First-principles data

Calculations on K2Cu2OsO6 (space group R-3m, no. 166) with HSE yield a calculated band gap of 0.55 eV.
With HSE, we obtain for nickelpicromerite (K2Ni(SO4)2·6H2O) a calculated band gap of 6.31 eV.
With HSE, we obtain for PbZrBr6 (space group C2/m, no. 12) a calculated band gap of 3.27 eV.
With HSE, we obtain for Ca2GdSbO6 (space group Pc, no. 7) a calculated band gap of 5.71 eV. Experimentally, Ca2GdSbO6 (monoclinic double perovskite, P21/c) has an optical gap of 4.7 eV (powder, diffuse reflectance).
Calculations on C12H9ClN2O4 (space group P-1, no. 2) with HSE yield a calculated band gap of 3.45 eV.
Calculations on La2CoN2 (space group I4/mmm, no. 139) with HSE yield a calculated band gap of 0.00 eV.
Calculations on Cs2AgPuBr6 (space group P-3m1, no. 164) with HSE yield a calculated band gap of 3.30 eV.
With HSE, we obtain for La2ONBr (space group C2/m, no. 12) a calculated band gap of 3.07 eV.
With r2SCAN+rVV10, we obtain for KNdS2 (space group R-3m, no. 166) (remark: 4f levels left out) a calculated band gap of 2.53 eV.
With HSE, we obtain for tetragonal YOCl (space group P4/nmm) a calculated band gap of 6.49 eV.
With HSE, we obtain for CsMn2SnBr8 (space group P-3, no. 147) a calculated band gap of 0.62 eV.
With HSE, we obtain for Sr2HCl2F (space group P-4m2, no. 115) a calculated band gap of 5.58 eV.
With HSE, we obtain for Ba3Sc2Ge4O14 (space group C2, no. 5) a calculated band gap of 4.69 eV.
With HSE, we obtain for Rb2Bi2NpS6 (space group C2/m, no. 12) a calculated band gap of 2.31 eV.
Calculations on Ti2(PO4)2(SeO4) (space group Cc, no. 9) with HSE yield a calculated band gap of 4.35 eV.
With HSE, we obtain for Sm2O2Te (space group I4/mmm, no. 139) (remark: 4f levels left out) a calculated band gap of 2.06 eV.